First-principles data

a-Al₂O₃/a-SiO₂ stack, Si atom (bonded to 3 O at 1.64 to 1.72 Å and 1 Al at 2.40 Å; 3.1 Å from the defect's centre; 0.4 Å into the amorphous Al2O3 from the interface) at an O vacancy with added F (charge -1; 1.1 Å into the amorphous Al2O3 from the interface) in a stack / HSE06 ΔSCF (remark: atoms' shifts narrowly missed their lab check; one small model of the interface; atoms move off their sites; the frozen core made Si's shifts 12% too large in test molecules) / Si 2p core-level shift relative to the same atom in the defect-free structure -1.85 eV
the reaction Mo(CH2CHCH2)Cp(CO)2* + O* → Mo(CH2CCH2)Cp(CO)2* + OH* on Mo(321) / r²SCAN+rVV10//rev-vdW-DF2 (remark: this method puts whole depositions too far uphill) / surface reaction energy ΔE, each adsorbate in its own cell 0.21 eV
reaction RuO(EtCp)* → Ru(EtCp)* + O* on Ru(0001) / harmonic transition-state theory on r²SCAN+rVV10//rev-vdW-DF2 (remark: the same calculation in rev-vdW-DF2 missed its lab check on barriers) / log10(k1/s⁻¹), forward step, T = 200 °C 11.4 / log10(k1/s⁻¹), forward step, T = 300 °C 11.7 / log10(k1/s⁻¹), forward step, T = 400 °C 11.8 / log10(k_rev/s⁻¹) at 300 °C, per site at unit coverages 5.0
SrSn3 (space group R-3m), r2SCAN structure / r²SCAN + SOC + Boltzmann transport with a constant mean free path (remark: the same calculation in r2SCAN missed its lab check) / Hall carrier concentration nH at 295 K (from the magnitude of the mean RH) 1.04 ×10²² cm⁻³ / Hall mobility μH at 295 K per nanometer of mean free path 2.05 cm²/Vs
the gas-phase abstraction ReF6 + SiH3 → ReF5 + SiH3F / ωB97M-V//ωB97X-D3(BJ) (remark: this method missed its lab check on transition metals' reaction enthalpies; strong spin-orbit coupling is left out) / ΔH of reaction at 298 K -268.1 kJ mol⁻¹ / reaction Gibbs energy ΔrG at 100 °C and 1 bar -272.4 kJ mol⁻¹ / reaction Gibbs energy ΔrG at 200 °C and 1 bar -273.5 kJ mol⁻¹ / reaction Gibbs energy ΔrG at 300 °C and 1 bar -274.5 kJ mol⁻¹ / reaction Gibbs energy ΔrG at 400 °C and 1 bar -275.4 kJ mol⁻¹
host-network oxygen near the interface of a-InGa₃Zn₂O₈ covered by a-Al₂O₃, 0.4 Å into the amorphous Al2O3 from interface 2, total charge +1, reaction: O-H → H on another O, sought towards the channel's middle / HISS (remark: one path at one site in one model; the start is hardly a minimum; not checked against measurements) / Ea (forward) 0.02 eV / ΔE = E_final − E_initial -0.94 eV
alpha-SnO (space group No. 129), Ta_Sn defect, with the pure elements as reservoirs / rev-vdW-DF2 with HSE06 band edges (remark: an unsure finite-size correction; not checked against measurements) / formation energy with the Fermi level at midgap -0.13 eV / stable charge state q at midgap EF 1 e
Ta 2-mer on Si(111) with a complete CH₃ termination of one CH₃ on every top Si atom, lowest form found, unreacted with the surface / rev-vdW-DF2 (remark: the same calculation in r2SCAN+rVV10 missed its lab check; may include a change of the surface itself; rests on an intact structure that is metastable against reacting with the surface; a lower structure may have been missed) / binding energy per atom relative to isolated adatoms (positive = bound) 2.52 eV / detachment energy of one atom to an isolated adatom 5.04 eV
low-density amorphous InGaZnO₄ (5.24 g/cm³), O atom (of a hydroxyl; neighbours Zn at 1.96 Å (which has 4 O), Zn at 2.01 Å (4 O); H at 0.967 Å; 0.97 Å from the defect) at interstitial H (charge -1; as a hydroxyl; nearest metals Zn at 2.4 Å, Zn at 2.4 Å, Ga at 2.7 Å, In at 3.0 Å and Zn at 3.4 Å) / HSE06 on r²SCAN geometries (remark: such values missed their lab check; a learned potential made the glass; metals trap two of the electrons, and in HSE06 such forms are almost never as stable as charge +1; includes a lasting rearrangement of the glass) / ¹⁷O quadrupole coupling C_Q (eQV_zz/h) -6.63 MHz / asymmetry parameter η of the electric field gradient tensor 0.30
one Ru atom on free-standing graphene with a divacancy whose 4 rim atoms are each terminated by one H / HSE06+rVV10 on r²SCAN+rVV10 geometries (remark: the same calculation in r2SCAN+rVV10 missed its lab check) / energy at the penetration transition state, referenced to the free atom -1.69 eV / transition-state energy for passing through the sheet, relative to an adatom on the pristine sheet -0.33 eV
dried amorphous SiO2, with strained, exposed Si and 1.4 free OH per nm², reaction MoO2Cl2 → MoO2Cl2* (in which the surface's O-Si bond parts) at a full inhibitor layer of aniline (bound by aniline → C6H6N* + H*; 1.4 per nm²), 1.45 nm² cell / r²SCAN+rVV10 (remark: not checked against measurements; one patch of a glass that a learned potential made; the slab has a lower form) / apparent activation energy relative to the separated reactants -0.03 eV / activation energy Ea referenced to the adsorbed state 0.76 eV / energy of the adsorbed products relative to the separated reactants -1.20 eV
the reaction Co(acac)2(g) + 3 SiH2Cl2(g) → CoSi2(s) + CH3CHCHC(CH3)O(g) + CH3CCH(g) + SiCl2(g) + HCHO(g) + CO(g) + 4 HCl(g) + H2O(g), acac: acetylacetonate / optB88-vdW//rev-vdW-DF2 (remark: this method missed its lab check, putting depositions too far uphill) / reaction energy (electronic) 7.23 eV / reaction Gibbs energy at 200 °C with all gaseous species at partial pressures of 1 bar 2.56 eV / reaction Gibbs energy at 300 °C with all gaseous species at partial pressures of 1 bar 1.66 eV / reaction Gibbs energy at 400 °C with all gaseous species at partial pressures of 1 bar 0.75 eV
clean C54 TiSi₂(001) surface, surface Si atom (bonded to Si and 4 Ti, and to Ta of the adsorbate; 0.1 Å below the adsorbate-free surface's top heavy atom; one of 2 alike) beside reacted TaCl5 (split into Cl4Ta (on Si and Ti) and Cl (on Ti)), coverage 0.64 per nm² / RPBE ΔSCF on r²SCAN+rVV10 geometries (remark: its lab check passed, but had no case like this; the thin slab distorts; the surface is metastable, as it has a lower form; other products may be lower) / binding energy Eb of the silicon 2p3/2 level with respect to the Fermi energy after calibration to one experimental line 99.16 eV / binding energy offset of the silicon 2p3/2 photoemission peak from the substrate's own peak 0.08 eV
gas-phase fragmentation of ZnCl₂(CO)⁺ to Cl⁺ and neutral ZnCl(CO) / ωB97M-V//ωB97X-D3(BJ) (remark: not checked against measurements; a ligand is only loosely held, with no true bond) / fragmentation energy at 0 K 6.82 eV
aqueous conversion of [Ti(C2H3O3)(OH)3(H2O)] (distorted octahedral, singlet, ligand bound by 1 alcohol OH and 1 carboxyl O, protonated at coordinated alcohol O) to [Ti(C2H2O3)(OH)2(H2O)] (trigonal bipyramidal, singlet, ligand bound by 1 alcohol O and 1 carboxyl O), balanced by liquid water; ligand, in any protonation state: glycolate / r²SCAN-D4/SMD//B3LYP-D4 with no outer waters (remark: not checked against measurements) / standard Gibbs energy difference (products − reactants) at 25 °C 1.7 kJ mol⁻¹
dissociation of CFCl₂Br into CFClBr and Cl in the gas phase / PBE0-D3(BJ)//ωB97X-D3(BJ) (remark: not checked against measurements) / 0 K bond dissociation energy 3.09 eV
chlorine transfer from adsorbed SiCl₃N(C(CH₃)(NCH₃))(CH₃) to the Ni-terminated δ-Ni₂Si(100) surface (b < a < c cell) leaving adsorbed SiCl₂N(C(CH₃)(NCH₃))(CH₃) / harmonic transition-state theory on r²SCAN+rVV10//rev-vdW-DF2 (remark: the same calculation in rev-vdW-DF2 missed its lab check on barriers; DFT didn't follow the whole path) / log10(k_rev/s⁻¹) at 300 °C, per site at unit coverages -4.7 / common logarithm of the reaction probability per molecule striking the surface from the gas at 300 °C 0.0
BCl3 adsorbed on W(110) / RPBE//rev-vdW-DF2 (remark: the same calculation in rev-vdW-DF2 missed its lab check) / energy of adsorption (negative = exothermic) -0.90 eV / reaction energy to form it from the gases HCl, BH₃ and H₂ -3.03 eV
Pca2₁ HfO₂ with 6.25% Si on the cation sites, (001) film at +1% biaxial strain, one quasi-random Hf30Si2O64 cell, uniform polarization reversal with oxygen crossing the cation planes, through Pbcm / r²SCAN+rVV10 (remark: the polar phase is strongly distorted) / mean distance moved by the anions relative to the cations 0.855 Å / path-averaged Z* per anion -2.06 e
amorphous In-Ga-Zn oxide (In:Ga:Zn = 4:2:3), O atom (bonded to 3 In and 1 Zn; 2.47 Å from the defect) at interstitial H (charge -1; as H on metal; nearest metals Ga at 1.8 Å, In at 1.8 Å, Zn at 2.5 Å, In at 2.8 Å and Ga at 2.8 Å) / HSE06 on r²SCAN geometries (remark: such values missed their lab check; a learned potential made the glass; usually not the lowest form at this charge) / ¹⁷O quadrupole coupling C_Q (eQV_zz/h) 1.69 MHz
Cu–Ba pair (neutral atoms, isolated), lowest electronic state found, relative to the separate atoms / scalar-relativistic PBE0 (remark: not checked against measurements) / two-body interaction energy at 2.2 Å separation -0.149 eV / two-body interaction energy at 2.4 Å separation -0.964 eV
ZrO₂ in the centrosymmetric orthorhombic Pbcn structure with scandium substituting for 6.25% of the cations and fluorine for 3.12% of the anions, stress-free, one quasi-random Zr30Sc2O62F2 cell / DFT (PBEsol) (remark: not checked against measurements) / pseudocubic short-axis length 4.983 Å / intermediate axis length of the pseudocubic unit cell 5.199 Å / longest pseudocubic axis 5.670 Å
amorphous HfO₂ with 6.7×10¹⁴ OH/cm², reaction O-H* + HfCpCl3 → O-HfCl3* + CpH (HfCpCl3 = trichloro(cyclopentadienyl)hafnium) at a full inhibitor layer of bis(dimethylamino)dimethylsilane (bound by SiMe2(NMe2)2 + H* → SiC4H12N* + C2H7N; 1.7 per nm²), 1.19 nm² cell / rev-vdW-DF2//r²SCAN+rVV10 (remark: not checked against measurements; one patch of a glass that a learned potential made) / apparent activation energy relative to the separated reactants 0.93 eV / activation energy Ea referenced to the adsorbed state 1.42 eV / ΔE‡ shift of the TS level by the inhibitor (inhibited − uninhibited, best site on each) 1.84 eV / energy of the adsorbed products relative to the separated reactants -0.58 eV / reaction energy including product desorption, relative to the separated reactants -0.09 eV
near-interfacial oxygen vacancy in the SiO₂/GaN(1-100) system, 0.7 Å into the amorphous SiO2 from interface 2, at a site bonded to 1 Ga + 1 Si / HISS (remark: one site in one model; not converged with the cell's size; the same calculation in HSE06 missed its lab check) / +2/0 CTL relative to the GaN VBM 1.84 eV
gas-phase dissociation nPr⁻ → CH3CH2CH + H⁻, parent molecule: propyl radical / ωB97M-V//ωB97X-D3(BJ) (remark: not checked against measurements; a ground state's spin is unsure; the ion is at best metastable) / fragmentation energy at 0 K 3.78 eV
solid-phase GeCl₄, molecular crystal, space group P21/c, 4 formula units per primitive cell / rev-vdW-DF2 / mean Ge-Cl bond length 2.135 Å / shortest intermolecular Ge···Cl distance 4.01 Å / closest approach of chlorine atoms in different molecules 3.68 Å
zinc-blende ZnS(110), with one H2S for each top Zn, a third of them split into SH and H, Mo atom (in ClMoO2; bonded to 2 O and Cl, and to S of the surface) of the adsorbed product of the step S-H* + MoO2Cl2 → S-MoO2Cl* + HCl, coverage 0.82 per nm² / r²SCAN on r²SCAN+rVV10 geometries (remark: the surface is metastable, as it has a lower form; the product may have lower forms) / net Bader charge of the molybdenum atom in the ground state 2.29 e
intermediate complex in the ligand exchange RhCl₃ + BH₃ → RhHCl₂ + BH₂Cl in the gas phase, singlet, with both the old and the new bonds / r²SCAN-D4//ωB97X-D3(BJ) (remark: not checked against measurements; a ground state's spin is unsure) / H − H(separated reactants) at 298 K -146.8 kJ mol⁻¹
β-Si3N4(0001) with 6.0 NH2 and 6.0 NH per nm², band of the symmetric N-H stretch of weakly hydrogen-bonded NH2 bonded to Si (7 modes per cell) at the reacting site before the step N-H* + MoCl5 → N-MoCl4* + HCl, 1.5 nm² cell / r²SCAN+rVV10 (remark: such values missed their lab check in r2SCAN+rVV10) / min. harmonic freq. in the band 3496 1/cm / ν̃_harm of the band's highest-wavenumber component 3500 1/cm
H-covered Si0.5Ge0.5(001)-2×1, reaction H* + H* → H2(g) (recombinative desorption) at the two atoms of one dimer (Si-H and Si-H), 2.46 nm² cell / transition-state theory on rev-vdW-DF2//r²SCAN+rVV10 (remark: r2SCAN+rVV10 missed its lab check on barriers; one random arrangement of the alloy) / log10 k (k in s⁻¹) at 400 °C -4.5 / log10 k (k in s⁻¹) at 600 °C -0.4 / log10 k (k in s⁻¹) at 800 °C 2.2 / log10 k (k in s⁻¹) at 1000 °C 4.0
OH-covered β-Ga₂O₃(010) with 5.8 terminal OH nm⁻² and 5.8 bridging OH nm⁻², band of the bend of OH bonded to two Ga (the 2nd highest in wavenumber of 6 such; 4 modes per cell), 1.4 nm² cell / r²SCAN+rVV10 (remark: not checked against measurements; noisy force constants) / IR band intensity per simulation cell (electric field along the surface normal) 13 km/mol
gas-phase reaction GeEt4 + NH3 → GeEt3(NH2) + C2H6 / ωB97M(2)//PBE0-D3(BJ) (remark: not checked against measurements; the barrier from the reactants' complex may be much higher) / single-step enthalpy barrier at 298 K from separated reactants 237.5 kJ mol⁻¹